Computed values

formula & case & method & remark & adsorption energy relative to the isolated gas-phase atom (positive = exothermic) [eV] \\
\hline
individual zinc atom adsorbed on Si(111) whose outermost atoms are each terminated by one hydrogen atom & unreacted with the surface & rev-vdW-DF2 & the same calculation in r2SCAN+rVV10 missed its lab check & 0.10 \\
a single Ru adatom on bare Ge(100), with buckled dimers (p(2×2)) & including any reaction with the surface & rev-vdW-DF2 & the same calculation in r2SCAN+rVV10 missed its lab check; an atom lies within the surface; it reacts with the surface, and a lower structure may well be missing & 4.86 \\
Ag/GaN(101̄0) (single adatom, bare surface) & unreacted with the surface & r²SCAN+rVV10 & this method missed its lab check & 1.70 \\
single tantalum adatom on bare TiN(111) ending in Ti & unreacted with the surface & PBEsol & the same calculation in r2SCAN+rVV10 missed its lab check; includes a change of the slab's own moment; the slab's magnetism may be an artefact & 6.62 \\
a single Mo adatom on α-cristobalite SiO2(101) with 4.9 Si-CH3 per nm² & unreacted with the surface & PBEsol & the same calculation in r2SCAN+rVV10 missed its lab check; rests on an intact structure that is metastable against reacting with the surface & 0.12 \\
single Ni adatom on hydroxylated α-Al2O3(0001), with 15.3 bridging OH per nm² & unreacted with the surface & PBEsol & the same calculation in r2SCAN+rVV10 missed its lab check & 1.49 \\
single Bi adatom on 1L-WSe₂ & unreacted with the surface & rev-vdW-DF2 & the same calculation in r2SCAN+rVV10 missed its lab check & 0.34 \\
a single Mo adatom on monolayer 1T-PtSe2 & unreacted with the surface & rev-vdW-DF2 & the same calculation in r2SCAN+rVV10 missed its lab check; rests on an intact structure that is metastable against reacting with the surface & 2.32 \\
single Ru adatom on 1L-MoS₂ & unreacted with the surface & rev-vdW-DF2 & the same calculation in r2SCAN+rVV10 missed its lab check & 3.19 \\
individual W atom on the (111) surface of Al & unreacted with the surface & RPBE & the same calculation in r2SCAN+rVV10 missed its lab check & 3.62 \\
single Ag adatom on H/Ru(0001) (θ_H = 1 ML in fcc hollows) & unreacted with the surface & RPBE & the same calculation in r2SCAN+rVV10 missed its lab check & 1.11 \\
a single W adatom on monolayer h-BN & unreacted with the surface & HSE06+D3(BJ)//r²SCAN+rVV10 & the same calculation in r2SCAN+rVV10 missed its lab check & 0.44 \\
a single Cu adatom on bare MgO(100) & unreacted with the surface & HSE06+D3(BJ)//r²SCAN+rVV10 & the same calculation in r2SCAN+rVV10 missed its lab check & 1.10 \\
single Ru adatom on bare Si0.5Ge0.5(100), with buckled dimers (p(2×2)) & including any reaction with the surface & PBEsol & the same calculation in r2SCAN+rVV10 missed its lab check; it reacts with the surface, and a lower structure may well be missing & 5.97 \\
single Cu adatom on the Cu(111) surface & unreacted with the surface & PBEsol & the same calculation in r2SCAN+rVV10 missed its lab check & 3.11 \\
one Cu adatom on the clean monoclinic ZrO₂(1̄11) surface & unreacted with the surface & rev-vdW-DF2 & the same calculation in r2SCAN+rVV10 missed its lab check & 1.24 \\
individual W atom on the (111) surface of Ag & unreacted with the surface & RPBE & the same calculation in r2SCAN+rVV10 missed its lab check & 1.85 \\
a single Sb adatom on bare AlN(10-10) & unreacted with the surface & r²SCAN+rVV10 & this method missed its lab check & 2.31 \\
one W adatom on the clean monoclinic HfO₂(1̄11) surface & unreacted with the surface & PBEsol & the same calculation in r2SCAN+rVV10 missed its lab check; rests on an intact structure that is metastable against reacting with the surface & 2.81 \\
a single Rh adatom on W(110), with half a layer of O in threefold hollows (2×1) & including any reaction with the surface & RPBE & the same calculation in r2SCAN+rVV10 missed its lab check; it reacts with the surface, and a lower structure may well be missing & 4.48 \\
single Ir atom adsorbed on monolayer 1T-HfS₂ & including any reaction with the surface & r²SCAN+rVV10 & this method missed its lab check; it reacts with the surface, and a lower structure may well be missing & 4.86 \\
single Ru adatom on β-Si3N4(0001) with 6.0 Si-H and 6.0 NH per nm² & including any reaction with the surface & PBEsol & the same calculation in r2SCAN+rVV10 missed its lab check; it reacts with the surface, and a lower structure may well be missing & 3.21 \\
Cu/GaAs(110) (single adatom, bare surface) & unreacted with the surface & HSE06+D3(BJ)//r²SCAN+rVV10 & the same calculation in r2SCAN+rVV10 missed its lab check & 2.12 \\
single Cu adatom on θ-TaN(0001), with a full layer of NH in the places of the next N & unreacted with the surface & r²SCAN+rVV10 & this method missed its lab check; the program warned about an electronic state; the slab's magnetism may be an artefact; an idealized termination & 1.99 \\
a single Ru adatom on bare wurtzite ZnO(10-10) & unreacted with the surface & rev-vdW-DF2 & the same calculation in r2SCAN+rVV10 missed its lab check; rests on an intact structure that is metastable against reacting with the surface & 2.37 \\
a single Ir adatom on bare tetragonal W2N(001), of the β-Mo2N type & including any reaction with the surface & r²SCAN+rVV10 & this method missed its lab check; it reacts with the surface, and a lower structure may well be missing; the slab's magnetism may be an artefact; the surface is metastable, as it has a lower form & 7.74 \\
individual Pd atom on the (110) surface of Ta & unreacted with the surface & PBEsol & the same calculation in r2SCAN+rVV10 missed its lab check & 5.37 \\
single Pt adatom on the Pt(111) surface & unreacted with the surface & r²SCAN+rVV10 & this method missed its lab check; the program warned about an electronic state & 4.84 \\
individual Rh atom on the (0001) surface of Ti & unreacted with the surface & PBEsol & the same calculation in r2SCAN+rVV10 missed its lab check; includes a change of the slab's own moment; the program warned about an electronic state; the slab's magnetism may be an artefact & 7.66 \\
a single Ir adatom on bare RuO2(110) & unreacted with the surface & PBEsol & the same calculation in r2SCAN+rVV10 missed its lab check; rests on an intact structure that is metastable against reacting with the surface; the slab's magnetism may be an artefact & 4.75 \\